First-principles data

BaScO2I (C2/c), Te substituting for I, 1 in 6 by PW91 -> total magnetization of the cell 1 Bohr magnetons, largest atomic spin magnetic moment 0.360 Bohr magnetons
Li₄Nb₃Mn₃Te₂O₁₆ (Cm, monoclinic), neutral vacant Li site (site 1 of 4), supercell of 28 atoms by GGA-PBE (remark: not the ground state) -> total magnetization of the cell 15 Bohr magnetons, largest atomic spin magnetic moment 3.938 Bohr magnetons
indium gallium nitride (In₂Ga₃N₅) (Cm, monoclinic), neutral vacant N site (site 2 of 5), supercell of 30 atoms by GGA-PBEsol (remark: doubtful: it relaxed to a cell whose proportions differ from the given one's by over 8%) -> total magnetization of the cell 0.875 Bohr magnetons, largest atomic spin magnetic moment 0.061 Bohr magnetons
AlBN₂ (Pmc2₁, orthorhombic), substitutional Si on the B site, 1/16 substitution by r²SCAN -> total magnetization of the cell 1 Bohr magnetons, largest atomic spin magnetic moment 0.078 Bohr magnetons
strontium diiodide (Pnma, orthorhombic), substitutional Te on the I site (3-fold site), 1/16 substitution by PBE+D3(BJ) -> total magnetization of the cell 1.002 Bohr magnetons, largest atomic spin magnetic moment 0.408 Bohr magnetons
In₂Ga₂Se₃Te (P3m1, trigonal), substitutional Cd on the Ga site (next to 1 In and 3 Se), 1/8 substitution by PBE0 (remark: doubtful) -> total magnetization of the cell 0.500 Bohr magnetons, largest atomic spin magnetic moment 0.043 Bohr magnetons
WMoO6 (Pc), Ta substituting for W, 1 in 4 by revPBE (remark: doubtful: the moment doesn't fit the electron count, so bands are partly filled on this k-mesh) -> total magnetization of the cell 0.550 Bohr magnetons, largest atomic spin magnetic moment 0.062 Bohr magnetons
zirconium tin sulfide (ZrSnS₄) (P3m1, trigonal), substitutional Sb on the S site (site 4 of 4), 1/16 substitution by LDA (remark: doubtful: the moment doesn't fit the electron count, so bands are partly filled on this k-mesh) -> total magnetization of the cell 0.513 Bohr magnetons, largest atomic spin magnetic moment 0.095 Bohr magnetons
delafossite PtCoO₂, substitutional Cu on the Co site, x_Cu = 14.3% by GGA-PBEsol (remark: doubtful) -> total magnetization of the cell 1.65 Bohr magnetons
WCrSe4 (P-6m2), neutral Se vacancy (next to 3 Cr), 24-atom cell by GGA-PBE -> total magnetization of the cell 10 Bohr magnetons, largest atomic spin magnetic moment 3.116 Bohr magnetons
Ge₃Si (P3̄m1, trigonal), substitutional P on the Si site, 1/8 substitution by GGA-PBE (remark: doubtful) -> total magnetization of the cell 0.283 Bohr magnetons, largest atomic spin magnetic moment 0.019 Bohr magnetons
Cd4SeTe3 (R3m), V substituting for Cd (site 1 of 4), 6.25% V by PW91 -> total magnetization of the cell 2.904 Bohr magnetons, largest atomic spin magnetic moment 2.620 Bohr magnetons
lithium chloride (Immm, orthorhombic), substitutional S on the Cl site, +1.6% biaxial strain in the (110) plane, 1/16 doping by GGA-PBE -> total magnetization of the cell 1 Bohr magnetons, largest atomic spin magnetic moment 0.855 Bohr magnetons
In3GaP2As2 (Pm), neutral As vacancy (next to 1 Ga and 3 In), 32-atom cell by HSE (remark: doubtful) -> total magnetization of the cell 0.000 Bohr magnetons, largest atomic spin magnetic moment 0.000 Bohr magnetons
wurtzite aluminum monophosphide (P6₃mc, hexagonal), substitutional Pb on the Al site, 1/18 substitution by r²SCAN (remark: doubtful) -> total magnetization of the cell 0.496 Bohr magnetons, largest atomic spin magnetic moment 0.045 Bohr magnetons
rocksalt muriate of potash, substitutional Se on the Cl site, 1/16 substitution by GGA-PBEsol -> total magnetization of the cell 1 Bohr magnetons
CuPt-type InAlP₂, substitutional Pb on the In site, 1/7 substitution by GGA-PBEsol -> total magnetization of the cell 0.911 Bohr magnetons, largest atomic spin magnetic moment 0.109 Bohr magnetons
normal spinel magnesium aluminium oxide, neutral vacant Al site, supercell of 28 atoms by GGA-PBE -> total magnetization of the cell 3 Bohr magnetons, largest atomic spin magnetic moment 0.382 Bohr magnetons
In₃As₂Sb (P3m1, trigonal), neutral vacant As site (site 2 of 4), supercell of 36 atoms by LDA (remark: doubtful) -> total magnetization of the cell 0.298 Bohr magnetons, largest atomic spin magnetic moment 0.052 Bohr magnetons
carbon (I4₁/amd, tetragonal), neutral monovacancy, (001)-oriented, in-plane biaxial strain of -1%, supercell size 32 atoms by LDA -> total magnetization of the cell 1.996 Bohr magnetons, largest atomic spin magnetic moment 0.191 Bohr magnetons
rubidium manganese telluride (Rb₂MnTe₂) (C2/c, monoclinic), neutral H interstitial, supercell of 30 atoms by RPBE -> total magnetization of the cell 29 Bohr magnetons, largest atomic spin magnetic moment 4.368 Bohr magnetons
magnesium cadmium zinc selenide (MgCd₂ZnSe₄) (R3m, rhombohedral), substitutional As on the Se site (next to 3 Cd and 1 Mg), x_As = 25% by LDA (remark: doubtful) -> total magnetization of the cell 0.168 Bohr magnetons, largest atomic spin magnetic moment 0.080 Bohr magnetons
InGa2N3 (P3m1), Ge substituting for Ga (site 4 of 4), 25% Ge by HSEsol (remark: doubtful) -> total magnetization of the cell 0.120 Bohr magnetons, largest atomic spin magnetic moment 0.060 Bohr magnetons
cadmium manganese titanium oxide (CdMnTi₂O₆) (Pc, monoclinic), substitutional Al on the Cd site, 1/4 substitution by LDA (remark: not the ground state; doubtful: the moment doesn't fit the electron count, so bands are partly filled on this k-mesh) -> total magnetization of the cell 19.64 Bohr magnetons, largest atomic spin magnetic moment 4.649 Bohr magnetons
InGa5P2As4 (P3m1), neutral Ga vacancy (site 2 of 5), 36-atom cell by WC (remark: doubtful) -> total magnetization of the cell 0.000 Bohr magnetons, largest atomic spin magnetic moment 0.000 Bohr magnetons
Ge₃Br₂I₄ (P3̄m1, trigonal), neutral vacant I site (site 2 of 2), supercell of 36 atoms by LDA (remark: doubtful: the moment doesn't fit the electron count, so bands are partly filled on this k-mesh) -> total magnetization of the cell 0.759 Bohr magnetons, largest atomic spin magnetic moment 0.085 Bohr magnetons
InGa₃Se₃S (P3m1, trigonal), substitutional Ge on the Ga site (next to 1 In and 3 Se), 1/12 substitution by LDA (remark: doubtful) -> total magnetization of the cell 0.004 Bohr magnetons, largest atomic spin magnetic moment 0.001 Bohr magnetons
indium aluminum oxide (In₃AlO₆) (R3, rhombohedral), substitutional Pb on the Al site, 1/4 substitution by GGA-PBE (remark: doubtful) -> total magnetization of the cell 0.480 Bohr magnetons, largest atomic spin magnetic moment 0.103 Bohr magnetons
WMo3S4Se4 (P3m1), As substituting for S (site 2 of 4), 25% As by LDA (remark: doubtful) -> total magnetization of the cell 0.008 Bohr magnetons, largest atomic spin magnetic moment 0.004 Bohr magnetons
KBBF (KBe₂BO₃F₂) (R32, rhombohedral), neutral vacant K site, supercell of 36 atoms by r²SCAN -> total magnetization of the cell 1 Bohr magnetons, largest atomic spin magnetic moment 0.090 Bohr magnetons
zinc(II) fluoride (Pbcn, orthorhombic), substitutional Cu on the Zn site, x_Cu = 12.5% by r²SCAN -> total magnetization of the cell 1 Bohr magnetons, largest atomic spin magnetic moment 0.790 Bohr magnetons
lithium tantalum niobium oxide (Li₂TaNbO₆) (R3, rhombohedral), substitutional Sn on the Ta site, 1/4 substitution by LDA -> total magnetization of the cell 0.999 Bohr magnetons, largest atomic spin magnetic moment 0.151 Bohr magnetons